{"compound": "Y4B3", "space_group": "P-31m, trigonal", "method": "DFT-r2SCAN", "enthalpy of formation [eV atom⁻¹]": -0.4}
{"compound": "Sc2Ni2O5", "space_group": "P-1, triclinic", "method": "r2SCAN+U", "enthalpy of formation [eV atom⁻¹]": -2.7}
{"compound": "ErH6B", "space_group": "P-3, trigonal", "method": "r2SCAN+rVV10", "enthalpy of formation [eV atom⁻¹]": -0.4}
{"compound": "GaZnPO", "space_group": "Pca21, orthorhombic", "method": "r2SCAN+rVV10", "enthalpy of formation [eV atom⁻¹]": -1.0}
{"compound": "Be3NiO", "space_group": "P-4m2, tetragonal", "method": "DFT-r2SCAN", "enthalpy of formation [eV atom⁻¹]": -1.1}
{"compound": "Ta2ON2", "space_group": "Pca21, orthorhombic", "method": "DFT-r2SCAN", "enthalpy of formation [eV atom⁻¹]": -1.8}
{"compound": "ordered inverse spinel TiMg2O4", "system": "spin polarization neglected", "method": "DFT-r2SCAN", "enthalpy of formation [eV atom⁻¹]": -3.2, "observed": "TiMg2O4 (Fd-3m): formation enthalpy -3.203 eV/atom (298 K)"}
{"compound": "SrAg3GaSe4", "space_group": "P42/mmc", "method": "DFT-r2SCAN", "enthalpy of formation [eV atom⁻¹]": -0.6}